[r²SCAN and HSE06] VBa2S3F2 (space group Pnma, orthorhombic): band center of the strongest IR absorption = 248 1/cm, intensity of the strongest IR band = 666 km/mol, total infrared intensity = 2495 km/mol, ωLO,max = 527 1/cm
[r²SCAN and HSE06] Gd4Ba3O9 (space group R32, rhombohedral): band center of the strongest IR absorption = 403 1/cm, intensity of the strongest IR band = 3334 km/mol, total infrared intensity = 13330 km/mol, ωLO,max = 644 1/cm
[r²SCAN+rVV10 and r²SCAN] BeZnTe2 (space group R3m, rhombohedral): band center of the strongest IR absorption = 397 1/cm, intensity of the strongest IR band = 618 km/mol, total infrared intensity = 1115 km/mol, ωLO,max = 483 1/cm
[r²SCAN] NbGa3Sr3Si2O14 (space group P321, trigonal): band center of the strongest IR absorption = 592 1/cm, intensity of the strongest IR band = 2512 km/mol, total infrared intensity = 17458 km/mol, ωLO,max = 1034 1/cm
[r²SCAN+rVV10 and r²SCAN] C4H6ClLiN2 (space group Pca21, orthorhombic): band center of the strongest IR absorption = 2326 1/cm, intensity of the strongest IR band = 227 km/mol, total infrared intensity = 1798 km/mol, ωLO,max = 3127 1/cm
[r²SCAN+rVV10 and r²SCAN] La3AsS6 (space group Cmc21): band center of the strongest IR absorption = 192 1/cm, intensity of the strongest IR band = 584 km/mol, total infrared intensity = 4691 km/mol, ωLO,max = 366 1/cm
[r²SCAN] KN5 (space group Pnma, orthorhombic): band center of the strongest IR absorption = 157 1/cm, intensity of the strongest IR band = 58.5 km/mol, total infrared intensity = 229 km/mol, ωLO,max = 1258 1/cm
[r²SCAN+rVV10 and r²SCAN] Be2(BO3)(OH)·H2O (space group P1, triclinic): band center of the strongest IR absorption = 2543 1/cm, intensity of the strongest IR band = 3980 km/mol, total infrared intensity = 12877 km/mol, ωLO,max = 3634 1/cm
[r²SCAN+rVV10 and r²SCAN] BeCd3Te4 (space group I-42m, tetragonal): band center of the strongest IR absorption = 404 1/cm, intensity of the strongest IR band = 687 km/mol, total infrared intensity = 1619 km/mol, ωLO,max = 429 1/cm
[r²SCAN] rock-salt TbN: band center of the strongest IR absorption = 130 1/cm, intensity of the strongest IR band = 5040 km/mol, total infrared intensity = 5040 km/mol, ωLO,max = 505 1/cm
[r²SCAN] monoclinic YLiO2: band center of the strongest IR absorption = 294 1/cm, intensity of the strongest IR band = 715 km/mol, total infrared intensity = 2938 km/mol, ωLO,max = 713 1/cm
[r²SCAN+rVV10 and r²SCAN] In4As3P (space group P-43m): band center of the strongest IR absorption = 216 1/cm, intensity of the strongest IR band = 1184 km/mol, total infrared intensity = 2174 km/mol, ωLO,max = 314 1/cm
[r²SCAN] AgNd3SiS7 (space group P63, hexagonal): band center of the strongest IR absorption = 492 1/cm, intensity of the strongest IR band = 1015 km/mol, total infrared intensity = 5372 km/mol, ωLO,max = 565 1/cm
[r²SCAN] alpha-rhombohedral B: band center of the strongest IR absorption = 716 1/cm, intensity of the strongest IR band = 21.6 km/mol, total infrared intensity = 39.4 km/mol, ωLO,max = 949 1/cm
[r²SCAN+rVV10 and r²SCAN] As2TeSe2 (space group R3m, rhombohedral): band center of the strongest IR absorption = 33 1/cm, intensity of the strongest IR band = 5079 km/mol, total infrared intensity = 6182 km/mol, ωLO,max = 236 1/cm
[r²SCAN] BiTeO3F (space group Pca21, orthorhombic): band center of the strongest IR absorption = 600 1/cm, intensity of the strongest IR band = 532 km/mol, total infrared intensity = 4778 km/mol, ωLO,max = 767 1/cm